amorphous In-Ga-Zn oxide (In:Ga:Zn = 3:2:1), O atom (neighbours Ga at 1.88 Å (which has 4 O), Zn at 2.07 Å (4 O), In at 2.10 Å (4 O), Zn at 2.49 Å (5 O); 2.48 Å from the defect) at an O vacancy (charge +2; the missing O was bonded to 1 In, 1 Ga and 2 Zn; nearest metals In at 2.2 Å, Zn at 2.3 Å, Ga at 2.5 Å, Zn at 2.6 Å and In at 3.6 Å) / r²SCAN with half a core hole (remark: such values missed their lab check; a learned potential made the glass; includes a lasting rearrangement of the glass) / chemical shift of the O K absorption edge onset vs. the same atom with the defect absent -0.49 eV / O K-edge absorption centroid shift relative to the same atom without the defect -0.46 eV
a-InGaZnO (In:Ga:Zn = 2:1:2), O atom (neighbours Ga at 1.91 Å (which has 3 O), Ga at 1.98 Å (5 O), Zn at 2.03 Å (4 O), In at 2.29 Å (6 O); 2.97 Å from the defect) at an O vacancy (charge 0; the missing O was bonded to 1 In, 1 Ga and 1 Zn; nearest metals Ga at 1.6 Å, In at 1.6 Å, Zn at 2.0 Å, In at 3.3 Å and Zn at 3.4 Å) / r²SCAN with half a core hole (remark: such values missed their lab check; a learned potential made the glass) / chemical shift of the O K absorption edge onset vs. the same atom with the defect absent -0.86 eV / O K-edge absorption centroid shift relative to the same atom without the defect -0.07 eV
amorphous In-Ga-O with In:Ga = 2:1, O atom (neighbours Ga at 1.91 Å (which has 4 O), In at 2.12 Å (5 O), In at 2.21 Å (5 O), In at 2.31 Å (6 O); 2.32 Å from the defect) at an O vacancy (charge 0; the missing O was bonded to 4 In; nearest metals In at 1.7 Å, In at 1.9 Å, In at 2.3 Å, In at 2.4 Å and Ga at 3.5 Å) / r²SCAN with a full core hole (remark: such values missed their lab check; a learned potential made the glass; it may ionize in a larger cell) / chemical shift of the O K absorption edge onset vs. the same atom with the defect absent -0.81 eV / O K-edge absorption centroid shift relative to the same atom without the defect -0.17 eV
amorphous In-Ga-Zn oxide (In:Ga:Zn = 1:4:1), O atom (neighbours Ga at 1.91 Å (which has 5 O), Zn at 2.12 Å (4 O), In at 2.12 Å (5 O), In at 2.37 Å (6 O); 2.41 Å from the defect) at an O vacancy (charge +2; the missing O was bonded to 2 Ga and 1 Zn; nearest metals Ga at 1.9 Å, Zn at 2.1 Å, Ga at 2.6 Å, Ga at 3.4 Å and Ga at 3.4 Å) / r²SCAN with half a core hole (remark: such values missed their lab check; a learned potential made the glass; includes a lasting rearrangement of the glass) / chemical shift of the O K absorption edge onset vs. the same atom with the defect absent 0.28 eV / O K-edge absorption centroid shift relative to the same atom without the defect -0.04 eV
amorphous InGaZnO4 (cooled at 3 K/ps), O atom (of a hydroxyl; neighbours Ga at 1.94 Å (which has 5 O), In at 2.29 Å (6 O), In at 2.62 Å (6 O); H at 0.972 Å; 0.97 Å from the defect) at interstitial H (charge +1; as a hydroxyl; nearest metals Ga at 2.5 Å, In at 2.7 Å, Ga at 2.9 Å, In at 3.1 Å and Zn at 3.1 Å) / LAK with a full core hole on r²SCAN geometries (remark: such values missed their lab check; a learned potential made the glass) / chemical shift of the O K absorption edge onset vs. the same atom with the defect absent 1.84 eV / O K-edge absorption centroid shift relative to the same atom without the defect 0.76 eV
a-InGaZnO (In:Ga:Zn = 2:1:1), O atom (neighbours Ga at 1.97 Å (which has 4 O), Ga at 1.99 Å (4 O), Zn at 2.11 Å (4 O), In at 2.30 Å (6 O); 2.21 Å from the defect) at an O vacancy (charge +2; the missing O was bonded to 1 In, 1 Ga and 1 Zn; nearest metals Ga at 2.1 Å, Zn at 2.1 Å, In at 2.3 Å, In at 3.7 Å and In at 3.8 Å) / r²SCAN with half a core hole (remark: such values missed their lab check; a learned potential made the glass) / chemical shift of the O K absorption edge onset vs. the same atom with the defect absent 0.30 eV / O K-edge absorption centroid shift relative to the same atom without the defect -0.07 eV
amorphous Ga-Zn-O with Ga:Zn = 2:1, O atom (neighbours Ga at 1.87 Å (which has 4 O), Ga at 1.87 Å (4 O), Ga at 2.07 Å (3 O); 3.14 Å from the defect) at an O vacancy (charge 0; the missing O was bonded to 3 Ga; nearest metals Ga at 1.4 Å, Ga at 1.5 Å, Ga at 2.8 Å, Ga at 3.4 Å and Ga at 3.6 Å) / r²SCAN with a full core hole (remark: such values missed their lab check; a learned potential made the glass; includes a lasting rearrangement of the glass) / chemical shift of the O K absorption edge onset vs. the same atom with the defect absent -0.73 eV / O K-edge absorption centroid shift relative to the same atom without the defect -0.05 eV
amorphous In-Ga-Zn oxide (In:Ga:Zn = 2:3:1), O atom (of a hydroxyl; neighbours Ga at 1.93 Å (which has 4 O), Ga at 2.17 Å (5 O); H at 0.971 Å; 0.97 Å from the defect) at interstitial H (charge +1; as a hydroxyl; nearest metals Ga at 2.4 Å, Ga at 2.7 Å, Ga at 2.7 Å, Ga at 3.4 Å and In at 3.5 Å) / LAK with a full core hole on r²SCAN geometries (remark: such values missed their lab check; a learned potential made the glass) / chemical shift of the O K absorption edge onset vs. the same atom with the defect absent 1.40 eV / O K-edge absorption centroid shift relative to the same atom without the defect 0.66 eV
amorphous Ga-Zn-O with Ga:Zn = 1:2, O atom (neighbours Zn at 1.95 Å (which has 3 O), Zn at 1.99 Å (4 O), Ga at 2.06 Å (5 O), Zn at 2.11 Å (5 O); 2.63 Å from the defect) at an O vacancy (charge +2; the missing O was bonded to 4 Zn; nearest metals Zn at 2.2 Å, Zn at 2.6 Å, Zn at 2.8 Å, Ga at 3.1 Å and Zn at 3.3 Å) / LAK with a full core hole on r²SCAN geometries (remark: such values missed their lab check; a learned potential made the glass; includes a lasting rearrangement of the glass) / chemical shift of the O K absorption edge onset vs. the same atom with the defect absent -0.39 eV / O K-edge absorption centroid shift relative to the same atom without the defect -0.25 eV
amorphous In-Ga-O with In:Ga = 1:2, O atom (neighbours Ga at 1.91 Å (which has 4 O), Ga at 1.95 Å (4 O), In at 2.15 Å (5 O); 1.7 Å from the defect) at an O vacancy (charge +2; the missing O was bonded to 1 In and 2 Ga; nearest metals Ga at 1.8 Å, In at 2.1 Å, Ga at 2.6 Å, Ga at 3.2 Å and In at 3.3 Å) / LAK with a full core hole on r²SCAN geometries (remark: such values missed their lab check; a learned potential made the glass; includes a lasting rearrangement of the glass) / chemical shift of the O K absorption edge onset vs. the same atom with the defect absent -0.08 eV / O K-edge absorption centroid shift relative to the same atom without the defect 0.29 eV
amorphous In-Zn-O with In:Zn = 1:2, O atom (neighbours Zn at 1.88 Å (which has 3 O), In at 2.16 Å (5 O), In at 2.23 Å (6 O), In at 2.51 Å (6 O); 2.62 Å from the defect) at an O vacancy (charge +2; the missing O was bonded to 2 In and 2 Zn; nearest metals In at 2.2 Å, Zn at 2.3 Å, Zn at 2.4 Å, In at 2.6 Å and Zn at 3.4 Å) / r²SCAN with half a core hole (remark: such values missed their lab check; a learned potential made the glass; includes a lasting rearrangement of the glass) / chemical shift of the O K absorption edge onset vs. the same atom with the defect absent -0.34 eV / O K-edge absorption centroid shift relative to the same atom without the defect -0.34 eV
amorphous In-Ga-Zn oxide (In:Ga:Zn = 4:1:1), O atom (neighbours Ga at 1.83 Å (which has 4 O), Zn at 1.95 Å (4 O), In at 2.08 Å (6 O); 1.52 Å from the defect) at an O vacancy (charge +2; the missing O was bonded to 2 In and 1 Ga; nearest metals Ga at 2.2 Å, In at 2.3 Å, In at 2.4 Å, Zn at 3.0 Å and In at 3.0 Å) / r²SCAN with a full core hole (remark: such values missed their lab check; a learned potential made the glass; includes a lasting rearrangement of the glass) / chemical shift of the O K absorption edge onset vs. the same atom with the defect absent 0.24 eV / O K-edge absorption centroid shift relative to the same atom without the defect 0.44 eV
a-InGaZnO (In:Ga:Zn = 2:1:3), O atom (neighbours Zn at 2.00 Å (which has 4 O), In at 2.12 Å (5 O), In at 2.20 Å (4 O), Zn at 2.27 Å (5 O); 2.88 Å from the defect) at an O vacancy (charge 0; the missing O was bonded to 3 In and 1 Zn; nearest metals Zn at 1.9 Å, In at 1.9 Å, In at 2.1 Å, In at 2.3 Å and Ga at 3.3 Å) / LAK with a full core hole on r²SCAN geometries (remark: such values missed their lab check; a learned potential made the glass) / chemical shift of the O K absorption edge onset vs. the same atom with the defect absent -0.84 eV / O K-edge absorption centroid shift relative to the same atom without the defect 0.06 eV
a-InGaZnO (In:Ga:Zn = 3:1:1), O atom (neighbours Zn at 1.89 Å (which has 4 O), In at 2.19 Å (6 O), In at 2.21 Å (5 O), In at 2.27 Å (5 O); 3.0 Å from the defect) at an O vacancy (charge 0; the missing O was bonded to 3 In and 1 Zn; nearest metals In at 2.0 Å, In at 2.1 Å, Zn at 2.5 Å, In at 2.7 Å and Zn at 2.9 Å) / r²SCAN with half a core hole (remark: such values missed their lab check; a learned potential made the glass; it may ionize in a larger cell) / chemical shift of the O K absorption edge onset vs. the same atom with the defect absent -1.19 eV / O K-edge absorption centroid shift relative to the same atom without the defect -0.16 eV
amorphous In-Ga oxide (In:Ga = 1:1), O atom (neighbours Ga at 1.90 Å (which has 4 O), Ga at 1.93 Å (4 O), Ga at 1.98 Å (5 O); 2.38 Å from the defect) at an O vacancy (charge 0; the missing O was bonded to 3 Ga; nearest metals Ga at 1.5 Å, Ga at 1.6 Å, Ga at 2.4 Å, In at 3.4 Å and Ga at 3.4 Å) / r²SCAN with a full core hole (remark: such values missed their lab check; a learned potential made the glass) / chemical shift of the O K absorption edge onset vs. the same atom with the defect absent -0.32 eV / O K-edge absorption centroid shift relative to the same atom without the defect -0.24 eV
amorphous In-Zn-O with In:Zn = 5:1, O atom (neighbours In at 2.11 Å (which has 5 O), In at 2.25 Å (6 O), In at 2.30 Å (5 O), In at 2.34 Å (6 O); 2.25 Å from the defect) at an O vacancy (charge +2; the missing O was bonded to 4 In; nearest metals In at 2.3 Å, In at 2.7 Å, In at 2.7 Å, In at 2.8 Å and In at 3.4 Å) / LAK with a full core hole on r²SCAN geometries (remark: such values missed their lab check; a learned potential made the glass) / chemical shift of the O K absorption edge onset vs. the same atom with the defect absent 0.17 eV / O K-edge absorption centroid shift relative to the same atom without the defect -0.44 eV
a-InGaZnO (In:Ga:Zn = 3:1:2), O atom (of a hydroxyl; neighbours Zn at 1.88 Å (which has 4 O), Zn at 1.97 Å (5 O); H at 0.972 Å; 0.97 Å from the defect) at interstitial H (charge +1; as a hydroxyl; nearest metals Zn at 2.3 Å, Zn at 2.5 Å, Zn at 2.8 Å, Ga at 3.1 Å and Zn at 3.1 Å) / r²SCAN with half a core hole (remark: such values missed their lab check; a learned potential made the glass) / chemical shift of the O K absorption edge onset vs. the same atom with the defect absent 2.55 eV / O K-edge absorption centroid shift relative to the same atom without the defect 1.75 eV
amorphous In-Zn-O with In:Zn = 1:5, O atom (neighbours Zn at 1.98 Å (which has 4 O), In at 2.05 Å (4 O), In at 2.07 Å (5 O); 2.35 Å from the defect) at an O vacancy (charge +2; the missing O was bonded to 2 In and 2 Zn; nearest metals In at 2.4 Å, In at 2.5 Å, Zn at 2.6 Å, Zn at 2.6 Å and Zn at 3.4 Å) / LAK with a full core hole on r²SCAN geometries (remark: such values missed their lab check; a learned potential made the glass) / chemical shift of the O K absorption edge onset vs. the same atom with the defect absent -0.02 eV / O K-edge absorption centroid shift relative to the same atom without the defect -0.15 eV
amorphous Ga-Zn-O with Ga:Zn = 5:1, O atom (neighbours Ga at 1.82 Å (which has 5 O), Zn at 1.89 Å (4 O), Zn at 1.99 Å (3 O); 2.48 Å from the defect) at an O vacancy (charge 0; the missing O was bonded to 2 Ga and 2 Zn; nearest metals Zn at 1.6 Å, Ga at 1.6 Å, Zn at 2.2 Å, Ga at 2.3 Å and Ga at 3.2 Å) / r²SCAN with a full core hole (remark: such values missed their lab check; a learned potential made the glass) / chemical shift of the O K absorption edge onset vs. the same atom with the defect absent -0.54 eV / O K-edge absorption centroid shift relative to the same atom without the defect -0.66 eV
amorphous Ga2O3, O atom (of a hydroxyl; neighbours Ga at 1.87 Å (which has 4 O), Ga at 2.22 Å (5 O); H at 0.969 Å; 0.97 Å from the defect) at interstitial H (charge +1; as a hydroxyl; nearest metals Ga at 2.4 Å, Ga at 2.7 Å, Ga at 3.1 Å, Ga at 3.3 Å and Ga at 3.3 Å) / LAK with a full core hole on r²SCAN geometries (remark: such values missed their lab check; a learned potential made the glass) / chemical shift of the O K absorption edge onset vs. the same atom with the defect absent 0.82 eV / O K-edge absorption centroid shift relative to the same atom without the defect 0.70 eV
a-InGaZnO (In:Ga:Zn = 1:3:6), O atom (neighbours Ga at 1.80 Å (which has 4 O), Zn at 1.91 Å (4 O), Zn at 1.92 Å (5 O); 3.78 Å from the defect) at an O vacancy (charge 0; the missing O was bonded to 2 Ga and 1 Zn; nearest metals Ga at 1.0 Å, Ga at 2.0 Å, Zn at 2.4 Å, Zn at 3.1 Å and Zn at 3.6 Å) / LAK with a full core hole on r²SCAN geometries (remark: such values missed their lab check; a learned potential made the glass) / chemical shift of the O K absorption edge onset vs. the same atom with the defect absent -0.07 eV / O K-edge absorption centroid shift relative to the same atom without the defect 0.00 eV
amorphous In-Zn-O with In:Zn = 2:1, O atom (neighbours Zn at 2.06 Å (which has 4 O), In at 2.17 Å (5 O), In at 2.18 Å (6 O), In at 2.18 Å (5 O); 3.25 Å from the defect) at an O vacancy (charge 0; the missing O was bonded to 3 In and 1 Zn; nearest metals In at 1.6 Å, Zn at 1.8 Å, In at 2.0 Å, In at 2.9 Å and In at 3.7 Å) / LAK with a full core hole on r²SCAN geometries (remark: such values missed their lab check; a learned potential made the glass; includes a lasting rearrangement of the glass) / chemical shift of the O K absorption edge onset vs. the same atom with the defect absent -0.32 eV / O K-edge absorption centroid shift relative to the same atom without the defect -0.12 eV
amorphous In-Ga-O with In:Ga = 1:5, O atom (of a hydroxyl; neighbours Ga at 1.96 Å (which has 5 O), In at 2.13 Å (6 O); H at 0.989 Å; 0.99 Å from the defect) at interstitial H (charge +1; as a hydroxyl; nearest metals Ga at 2.5 Å, Ga at 2.6 Å, In at 2.7 Å, Ga at 3.2 Å and Ga at 3.4 Å) / r²SCAN with half a core hole (remark: such values missed their lab check; a learned potential made the glass; includes a lasting rearrangement of the glass) / chemical shift of the O K absorption edge onset vs. the same atom with the defect absent 0.94 eV / O K-edge absorption centroid shift relative to the same atom without the defect 1.36 eV
amorphous In-Zn-O with In:Zn = 1:1, O atom (neighbours Zn at 1.95 Å (which has 4 O), In at 2.07 Å (5 O), In at 2.13 Å (5 O); 3.56 Å from the defect) at an O vacancy (charge 0; the missing O was bonded to 1 In and 3 Zn; nearest metals In at 1.5 Å, Zn at 1.9 Å, Zn at 2.2 Å, Zn at 2.9 Å and Zn at 3.3 Å) / r²SCAN with half a core hole (remark: such values missed their lab check; a learned potential made the glass) / chemical shift of the O K absorption edge onset vs. the same atom with the defect absent -0.50 eV / O K-edge absorption centroid shift relative to the same atom without the defect -0.15 eV
amorphous In-Zn-O with In:Zn = 1:3, O atom (neighbours Zn at 1.89 Å (which has 3 O), Zn at 2.07 Å (4 O), In at 2.17 Å (6 O), In at 2.26 Å (5 O); 2.56 Å from the defect) at an O vacancy (charge +2; the missing O was bonded to 1 In and 3 Zn; nearest metals Zn at 2.2 Å, Zn at 2.2 Å, In at 2.6 Å, Zn at 2.6 Å and Zn at 3.5 Å) / LAK with a full core hole on r²SCAN geometries (remark: such values missed their lab check; a learned potential made the glass) / chemical shift of the O K absorption edge onset vs. the same atom with the defect absent -0.08 eV / O K-edge absorption centroid shift relative to the same atom without the defect 0.21 eV
a-InGaZnO (In:Ga:Zn = 1:3:2), O atom (neighbours Ga at 1.85 Å (which has 4 O), Ga at 1.90 Å (4 O), Zn at 1.92 Å (4 O); 2.28 Å from the defect) at an O vacancy (charge 0; the missing O was bonded to 1 In, 1 Ga and 2 Zn; nearest metals In at 1.5 Å, Zn at 1.8 Å, Ga at 2.0 Å, Zn at 2.5 Å and Ga at 3.6 Å) / r²SCAN with half a core hole (remark: such values missed their lab check; a learned potential made the glass) / chemical shift of the O K absorption edge onset vs. the same atom with the defect absent -0.47 eV / O K-edge absorption centroid shift relative to the same atom without the defect -0.24 eV
amorphous In-Ga-Zn oxide (In:Ga:Zn = 1:2:1), O atom (of a hydroxyl; neighbours Ga at 1.93 Å (which has 5 O), Ga at 1.93 Å (4 O); H at 0.970 Å; 0.97 Å from the defect) at interstitial H (charge +1; as a hydroxyl; nearest metals Ga at 2.5 Å, Ga at 2.5 Å, Zn at 2.9 Å, In at 3.0 Å and In at 4.0 Å) / r²SCAN with a full core hole (remark: such values missed their lab check; a learned potential made the glass; includes a lasting rearrangement of the glass) / chemical shift of the O K absorption edge onset vs. the same atom with the defect absent 1.85 eV / O K-edge absorption centroid shift relative to the same atom without the defect 0.84 eV
a-InGaZnO (In:Ga:Zn = 4:2:3), O atom (neighbours Ga at 1.89 Å (which has 4 O), Zn at 1.97 Å (4 O), In at 2.13 Å (5 O), In at 2.21 Å (5 O); 2.91 Å from the defect) at an O vacancy (charge +2; the missing O was bonded to 1 In, 1 Ga and 2 Zn; nearest metals Zn at 2.1 Å, In at 2.5 Å, Ga at 2.6 Å, Zn at 2.7 Å and Zn at 3.5 Å) / LAK with a full core hole on r²SCAN geometries (remark: such values missed their lab check; a learned potential made the glass; includes a lasting rearrangement of the glass) / chemical shift of the O K absorption edge onset vs. the same atom with the defect absent 0.95 eV / O K-edge absorption centroid shift relative to the same atom without the defect 0.18 eV
a-InGaZnO (In:Ga:Zn = 1:1:2), O atom (of those within 4 Å) whose 1s level changes most at an O vacancy (charge 0) / LAK with a full core hole on r²SCAN geometries (remark: such values missed their lab check; a learned potential made the glass; some sites may ionize in a larger cell; some sites aren't minima in HSE06; some sites include a lasting rearrangement of the glass) / mean change in the oxygen K-edge X-ray absorption onset energy of the same atom on introducing the defect (32 sites) -0.16 eV / chemical shift of the O K absorption edge onset relative to the same atom with no defect (bottom of the range over 32 sites) -0.78 eV / highest value over 32 sites of the oxygen K-edge X-ray absorption onset shift, referenced to the same atom without the defect 0.71 eV / SD (1σ) of the shift in O K-edge XANES onset energy over 32 sites 0.36 eV / ΔE$_{onset}$ at the O K absorption edge (same atom, with defect minus without), mean over the 4 sites with 2 Ga + 1 Zn coordination -0.12 eV / ΔE$_{onset}$ at the O K absorption edge (same atom, with defect minus without), mean over the 3 sites with 1 Ga + 3 Zn coordination -0.11 eV
amorphous Ga-Zn oxide (Ga:Zn = 1:1), O atom (neighbours Ga at 1.84 Å (which has 4 O), Ga at 1.85 Å (4 O), Zn at 1.93 Å (4 O); 3.76 Å from the defect) at an O vacancy (charge +2; the missing O was bonded to 2 Ga and 1 Zn; nearest metals Ga at 1.9 Å, Zn at 2.0 Å, Ga at 2.7 Å, Ga at 3.3 Å and Zn at 3.4 Å) / LAK with a full core hole on r²SCAN geometries (remark: such values missed their lab check; a learned potential made the glass) / chemical shift of the O K absorption edge onset vs. the same atom with the defect absent -0.35 eV / O K-edge absorption centroid shift relative to the same atom without the defect 0.41 eV